When Cr on Ni's site in NiSi (Pnma) is calculated with RPBE (remark: not checked against measurements; it's magnetic in only some functionals), the formation energy relative to the most stable Cr site in the extreme Ni-rich limit, where a native defect has zero formation energy is 0.46 eV, the formation energy relative to the most stable Cr site in the extreme Si-rich limit, where a native defect has zero formation energy is 0.00 eV and the defect formation energy relative to the lowest-energy Cr site, with chemical potentials halfway between their extremes is 0.00 eV.